crystal & symmetry & system & functional & remark & result \\
\hline
ScZnAlO4 & R3m & -1.2% uniaxial strain along [0001] & DFT-r2SCAN & - & length of lattice vector a 3.234 Å; c lattice constant 25.01 Å; ρ$_{calc}$ 4.428 g/cm^3; average distance from each atom to its closest neighbor 1.919 Å; minimum distance from O to its nearest neighbors 1.849 Å; longest O–neighbour distance in the first coordination sphere 2.133 Å \\
monoclinic Pd-Pt-Ag compound Pd$_{3}$Pt$_{3}$Ag$_{2}$ & C2/m & - & DFT-HSE06 & - & heat of formation 0.0 eV per atom \\
rhombohedral Ca-Pd-Zn compound Ca$_{2}$Pd$_{3}$Zn & R$\bar{3}$m & - & DFT-r2SCAN & - & ρ$_{ph}$(300 K) in the ab plane 12.20 μΩ·cm; phonon-limited electrical resistivity ρ$_{c}$ at room temperature 7.300 μΩ·cm; electron-phonon coupling strength λ 0.168; mean free path of electrons at room temperature 19.36 nm \\
tetragonal BCaCo$_{2}$P & I4mm & - & PET-OMat-S (machine-learned potential) & - & lowest zone-centre optic mode frequency (negative when imaginary) 165.2 cm⁻¹ \\
tetragonal Mg-Pt-Au compound Mg$_{3}$Pt$_{2}$Au & P4/mmm & (110) biaxial strain, ε$_{∥}$ = +1.5%, ε$_{⊥}$ = 0 & DFT (LDA) & - & density of states within about 0.2 eV of the Fermi energy 0.260 states/eV per atom \\
wurtzite GaN & - & shear strain of +2.25% between the [1$\bar{1}$00] and [11$\bar{2}$0] directions & GFN1-xTB (tight binding) & - & lowest zone-centre optic mode frequency (negative when imaginary) 96.91 cm⁻¹ \\
monoclinic Se$_{2}$Te & C2/m & biaxially strained by -1.5% in the (100) plane & rev-vdW-DF2 & - & calculated band gap 0.5 eV \\
CaCo2Si2 & I4/mmm & +3% uniaxial strain along [110], other dimensions held & DFT-HSE06 & without LO-TO splitting & top zone-centre optical mode 390 cm⁻¹ \\
Ba2Mn2FeCoP4 & C222 & at 3 GPa & PET-OMAD-S (machine-learned potential) & without LO-TO splitting & top zone-centre optical mode 440 cm⁻¹ \\
rhombohedral Ta-Re compound Ta$_{4}$Re & R$\bar{3}$m & - & DFT-HSE06 & - & single-crystal elastic constant C33 383.7 GPa; single-crystal elastic constant C44 100.6 GPa; ν$_{VRH}$ 0.345; longitudinal sound velocity v$_{l}$ (polycrystalline) 4.450 km s⁻¹; isotropic aggregate V$_{S}$ 2.162 km s⁻¹; Debye temperature Θ$_{D}$ from the average sound velocity 280.2 K \\
rhombohedral As$_{3}$Ga$_{5}$N$_{2}$ & R3m & at p = 3 GPa & DFT-PBEsol & - & mean atomic volume 17 Å³/atom \\
orthorhombic Be$_{2}$CdSSe$_{2}$ & Cmc2$_{1}$ & - & PBE0 & - & calculated direct band gap 4.280 eV; Hill-averaged shear modulus G$_{H}$ 39.61 GPa; Hill-averaged Young's modulus 100.7 GPa; ν$_{VRH}$ 0.271; longitudinal sound velocity v$_{l}$ (polycrystalline) 5.235 km s⁻¹; isotropic aggregate V$_{S}$ 2.933 km s⁻¹ \\
cubic Au-Mg-Cu-Zn compound AuMgCuZn & F$\bar{4}$3m & constrained to the AuAgCuZn lattice & HSEsol & - & density of states within about 0.2 eV of the Fermi energy 0.224 states/eV per atom; Fermi-surface average of v$_{F}$ 14.71 10⁵ m/s \\
tetragonal Sr-Rh-Sn compound SrRhSn & P4/nmm & - & DFT-r2SCAN & - & ρ$_{ph}$(300 K) in the ab plane 33.63 μΩ·cm; phonon-limited electrical resistivity ρ$_{c}$ at room temperature 42.91 μΩ·cm; electron-phonon coupling strength λ 0.326; mean free path of electrons at room temperature 5.882 nm \\
tetragonal BiBrSTeZn$_{4}$ & I$\bar{4}$m2 & - & DFT-HSE06 & - & mean atomic volume 24 Å³/atom \\
cubic Hf-Pd-Ir compound Hf$_{2}$PdIr & Fm$\bar{3}$m & constrained to the Hf$_{2}$MnIr lattice & DFT-PBEsol & doubtful & Fermi-surface average of v$_{F}$ 5.569 10⁵ m/s \\
monoclinic Al$_{2}$As$_{2}$InSb & Cm & - & DFT-r2SCAN & - & lowest zone-centre optic mode frequency (negative when imaginary) 64.37 cm⁻¹; average κ$_{L}$ at room temperature 20.29 W m-1 K-1; mean κ$_{lat}$ of the monoisotopic crystal at room temperature 20.42 W m-1 K-1 \\
orthorhombic titanium tin sulfide TiSnS$_{4}$ & P222$_{1}$ & - & DFT-r2SCAN & - & heat of formation -0.9 eV per atom \\
orthorhombic zinc aluminum gallium oxide ZnAlGaO$_{4}$ & Imma & - & DFT-PBEsol & - & direction-averaged optical dielectric constant 3.853; direction-averaged n(0) 1.963 \\
Lu2S3 & R-3 & - & PET-MAD-S 1.6 (machine-learned potential) & - & mean atomic volume 25 Å³/atom \\
monoclinic C$_{2}$Ge$_{4}$PbSi$_{4}$Sn & Cm & - & GAM & doubtful: it includes the strain energy of another functional's geometry & heat of formation 0.4 eV per atom \\
orthorhombic Sc-Ru-Ga compound Sc$_{2}$Ru$_{3}$Ga & Cmmm & constrained to the Sc$_{2}$Ru$_{3}$Sn lattice & HSE12s & - & density of states within about 0.2 eV of the Fermi energy 0.560 states/eV per atom \\
LaYO2 & R-3m & at 1.5 GPa & DFT-r2SCAN & without LO-TO splitting & top zone-centre optical mode 576 cm⁻¹ \\
Hf6TeSe3 & Amm2 & on the lattice of Ti6TeSe3 & DFT-HSE06 & - & calculated band gap 0.0 eV \\